| Compound | System | Theory | Remark | Stable charge across the gap of Si [e] |
|---|---|---|---|---|
| O dangling bond (backed by one Si) with added H near the interface of SiO2 on Si(001) (model 2) | 3.8 Å into the a-SiO2 from interface 2 | HISS | one site in one model; shallow levels aren't counted; a lower structure may be missing | 0.00 |